First-principles data

## cubic yttria (No. 206), iron-on-yttrium substitution (FeY), charge +1, spin 2, on the Y site with 6 O at a mean 2.28 Å, about Ci symmetry
PBEsol on HSE06 geometries results
summed spin population Σρ(Fe): 3.29 electrons
summed spin population Σρ(O): 0.66 electrons
summed spin population Σρ(Y): 0.05 electrons